Simulation summary

MS2 run on tetragonal Ga2Sc3Zn (space group P4/mmm, tetragonal) finished: density of states within about 0.2 eV of the Fermi energy = 0.528 states/eV per atom
PBEsol run on SnGe5C2 (space group R3m), +1.5% biaxial strain in the (0001) plane, other dimensions held finished: density of states within about 0.2 eV of the Fermi energy = 0.102 states/eV per atom, ΔE vs. the undeformed cell = 4.602 meV atom⁻¹, mean in-plane stress (negative in compression) = 2.535 GPa
optB88-vdW run on tetragonal Au2NiSc3 (space group P4/mmm, tetragonal) finished: density of states within about 0.2 eV of the Fermi energy = 0.809 states/eV per atom
r2SCAN run on TiAg5 (space group P-62m), on the lattice of ScAg5 finished: density of states within about 0.2 eV of the Fermi energy = 0.820 states/eV per atom, orientationally averaged unscreened plasma frequency = 4.069 eV, intraband plasma frequency ωp (E ∥ ab) = 4.237 eV, free-carrier plasma energy in the c direction = 3.710 eV, direction-averaged ρλ = 11.53 10⁻¹⁶ Ω m², ρλ figure of merit for basal-plane transport = 11.52 10⁻¹⁶ Ω m²
optB86b-vdW run on tetragonal Al4Fe5Si (space group P4/mmm, tetragonal) finished: density of states within about 0.2 eV of the Fermi energy = 1.031 states/eV per atom, spin polarisation near the Fermi level = -52.75 %, largest local spin magnetic moment μ_spin = 0.737 μB
r2SCAN run on Ti3Co2Ir3 (space group P-62m), -2.4% uniaxial strain along [0001] finished: density of states within about 0.2 eV of the Fermi energy = 0.919 states/eV per atom, ΔE vs. the undeformed cell = 7.726 meV atom⁻¹, tension-positive uniaxial stress = -6.987 GPa
PBEsol run on tetragonal AlInZr6 (space group P4/mmm, tetragonal) finished: density of states within about 0.2 eV of the Fermi energy = 0.773 states/eV per atom, Voigt–Reuss–Hill shear modulus = 55.94 GPa, Young's modulus (Voigt–Reuss–Hill average) = 142.7 GPa, elastic stiffness constant C11 = 151.6 GPa, elastic stiffness constant C12 = 83.08 GPa, elastic stiffness constant C13 = 82.68 GPa
HSEsol run on ZrTi3Si4 (space group Pm) finished: density of states within about 0.2 eV of the Fermi energy = 0.197 states/eV per atom
r2SCAN run on tetragonal PdRh (space group P4/mmm, tetragonal) finished: density of states within about 0.2 eV of the Fermi energy = 1.633 states/eV per atom, average Fermi velocity = 3.618 10⁵ m/s, orientationally averaged unscreened plasma frequency = 7.903 eV, intraband plasma frequency ωp (E ∥ ab) = 7.894 eV, free-carrier plasma energy in the c direction = 7.921 eV, direction-averaged ρλ = 4.120 10⁻¹⁶ Ω m²
LAK run on orthorhombic CNTiW (space group Pmn21, orthorhombic) finished: density of states within about 0.2 eV of the Fermi energy = 0.743 states/eV per atom
HSE12+SOC run on Ba4SnP (space group P4/mmm), on the lattice of Sr4SnP finished: density of states within about 0.2 eV of the Fermi energy = 0.499 states/eV per atom
r2SCAN run on tetragonal Rh2SnY (space group I4/mmm, tetragonal), +3% shear deformation between [110] and [001] finished: density of states within about 0.2 eV of the Fermi energy = 0.373 states/eV per atom, average Fermi velocity = 5.705 10⁵ m/s, ΔE vs. the undeformed cell = 3.370 meV atom⁻¹, shearing stress (τ) = 1.994 GPa